Calculated properties

crystal, space group, system, method, remark, energy of substitution [eV]
tetragonal NaGaGeO₄, I-4, "Cd incorporated on the Ga sublattice, sublattice concentration 1/5", HSE06, doubtful: it includes the strain energy of another functional's geometry, 5.31